Calculated properties

PBE+rVV10L run on MoNiSi in #216, (110) facet, film 9.9 angstroms in thickness finished: net magnetic moment = 0.3 μB/atom
DFT-PBEsol run on CoFe, slab cut parallel to the (110) plane, t ≈ 10 Å, outermost Fe atoms replaced with Al finished: net magnetic moment = 1.4 μB/atom